Calculated properties

## MgTi2O4 in I41/a
r2SCAN+U results
mean Bader basin volume (Mg): 5.3 Å³
mean Bader basin volume (Ti): 8.1 Å³
mean Bader basin volume (O): 14.3 Å³